Calculated properties

| compound | symmetry | system | theory | remark | result | measured |
|---|---|---|---|---|---|---|
| Sn2TiZr2Se10 | C2/m, monoclinic | nanosheet, 2 layers | rVV10 | - | CBM depth below vacuum 5.67 eV | - |
| wurtzite indium(III) arsenide | - | sodium-for-indium substitution, 1 in 18 | DFT (r2SCAN) | doubtful: the moment doesn't fit the electron count, so bands are partly filled on this k-mesh | net μ_spin per cell 0.750 Bohr magnetons; maximum atom-resolved spin moment 0.126 Bohr magnetons | - |
| Ni3BaGe2 | P6_3/mmc, hexagonal | neutral germanium on the nickel site (12-fold site), 36-atom cell, from the pure elements | DFT (r2SCAN) | - | formation energy 0.38 eV | - |
| RhCaP(001) slab | P2_13, cubic | 12.3 Å film | vdW-DF3-opt1 | doubtful: it includes the strain energy of another functional's geometry | surface formation energy 1.49 J/m^2 | - |
| Ga2SiS | I-42d | (110) surface, 5.9 Å film | r2SCAN+D3(BJ)-ATM | - | CBM depth below vacuum 4.81 eV | - |
| potassium bismuth disulfide (KBiS2) | P-3m1, trigonal | (10-10) face, 10.5 Å film | hybrid DFT (HSE06) | - | avg. NN distance rNN 2.799 angstrom; slab thickness d between the centres of the outermost atoms 8.826 angstrom; shortest interatomic distance 2.592 angstrom | - |
| PbZnCa | - | film, in (10-10) orientation,, about 12 Å thick | DFT (r2SCAN) | - | near-Fermi-level density of states (DOS, window half-width ≈ 0.2 eV) 0.401 states/eV per atom | - |
| Pt4Mo(100) slab | I4/m, tetragonal | 6.2 Å film | PET-OMat-S (machine-learned potential) | - | surface formation energy 2.45 J/m^2 | - |
| Ge5Si5C2 | P1, triclinic | - | DFT-PBEsol | - | near-Fermi-level density of states (DOS, window half-width ≈ 0.4 eV) 0.181 states/eV per atom | - |
| AlNi2B2 | P2/m, monoclinic | - | DFT-PBEsol | - | near-Fermi-level density of states (DOS, window half-width ≈ 0.4 eV) 0.254 states/eV per atom | - |
| Ti6Hf2C5 | Cm, monoclinic | - | DFT-PBEsol | - | near-Fermi-level density of states (DOS, window half-width ≈ 0.4 eV) 0.491 states/eV per atom | - |
| terbium oxide telluride (Tb2O2Te) | I4/mmm, tetragonal | (101) face, 3.7 Å film | DFT-PBEsol | - | maximum atom-resolved spin moment 5.715 Bohr magnetons | - |
| manganese aluminum (MnAl) | Pmma, orthorhombic | - | PBEsol+DMFT | - | largest lasting magnetic moment of any d shell in the paramagnetic regime 2.247 Bohr magnetons; instantaneous d-shell moment (maximum over sites) 2.755 Bohr magnetons | - |
| MnTiSe4 | C2/m, monoclinic | - | hybrid DFT (HSE06) | - | net spin moment 0.51 μ_B/atom | - |
| K2SnBr4 | C2/m | (001) surface, 15.7 Å film | DFT (r2SCAN) | - | valence band maximum below the vacuum level 5.34 eV | - |
| In4Au2TiZr | Cmmm, orthorhombic | - | LDA (VWN) | - | near-Fermi-level density of states (DOS, window half-width ≈ 0.4 eV) 0.500 states/eV per atom | - |
| lutetium orthophosphate (LuPO4) | I4_1/a, tetragonal | - | DD-RSH-CAM | - | theoretical largest gap near EF 9.960 eV; theoretical gap between the highest occupied and lowest unoccupied levels 9.960 eV | LuPO4 (I41/amd): band gap = 8.3 eV |
| AlAgMg2S4(100) slab | I-42m, tetragonal | 14.2 Å film | r2SCAN+rVV10 | - | valence band maximum below the vacuum level 6.52 eV | - |
| PtY2 | Pnma, orthorhombic | - | v2-sregTM | - | theoretical electronic band gap 0.00 eV | - |
| AlZn2Y3Mg3 | P31m, trigonal | neutral zinc monovacancy, 27-atom cell, from the pure elements | PET-OMAD-S (machine-learned potential) | doubtful: it relaxed to a cell whose proportions differ from the given one's by over 8% | formation energy 1.39 eV | - |
| AlGa3N2P2(11-20) slab | R3m, rhombohedral | 7.0 Å film | r2SCAN+SOC | - | valence band maximum below the vacuum level 5.52 eV | - |
| Gd2S3-type Sc2O3 | Pnma | (100) surface, 11.2 Å film | HISS | - | valence band maximum below the vacuum level 8.22 eV | - |
| SnAuMg2(110) slab | P4/mmm, tetragonal | 13.8 Å film | hybrid DFT (HSE06) | doubtful: it includes the strain energy of another functional's geometry | surface formation energy 0.64 J/m^2 | - |
| ThSi2-type yttrium disilicide | - | silver-for-silicon substitution, 5% Ag | r2SCAN-L | - | near-Fermi-level density of states (DOS, window half-width ≈ 0.4 eV) 0.411 states/eV per atom | - |